Q: What does PET-MAD-S 1.6 (machine-learned potential) give for Sc2SbS [R3m, no. 160]?
A: The shear modulus (Hill average) is 41.56 GPa, the Young's modulus (Hill average) is 104.6 GPa, the elastic constant C11 is 116.5 GPa, the elastic constant C12 is 29.20 GPa, the elastic constant C13 is 55.49 GPa and the elastic constant C33 is 154.8 GPa.

Task: estimate the TASK result for CdInBiSe [R3m, no. 160].
Answer: density of states within about 0.2 eV of the Fermi level 0.033 states/eV per atom

Task: estimate the r2SCAN result for Ba3BiO [Pm-3m, no. 221].
Answer: Poisson's ratio (Hill average) 0.261, longitudinal speed of sound in a polycrystal 3.308 km/s, transverse speed of sound in a polycrystal 1.881 km/s and elastic Debye temperature 195.6 K

Task: estimate the MACE-MPA-0+D3(BJ) (machine-learned potential) result for BaSr3O8 [Immm, no. 71] (remark: doubtful: the cell and its end members may not have kept one structure).
Answer: energy of mixing from BaO2 and SrO2 in the I4/mmm structure 16.53 meV/atom

Task: estimate the PET-MAD-S 1.6 (machine-learned potential) result for AlB4N5 [I-4m2, no. 119] (-2% [110] uniaxial strain).
Answer: volume 7 Å³/atom

Task: estimate the PBEsol result for Cs2ThSnS4 [P2/m, no. 10].
Answer: mean electron mass 0.65 m_e

Task: estimate the PBEsol+DMFT result for Hf3MoC4 [Pm-3m, no. 221].
Answer: largest lasting moment of a d shell in the paramagnet 0.140 μB, largest instantaneous moment of a d shell 1.748 μB and mass enhancement of the quasiparticles 1.057

Task: estimate the WC result for NbSi2C3 [I-4m2, no. 119].
Answer: calculated band gap 0.0 eV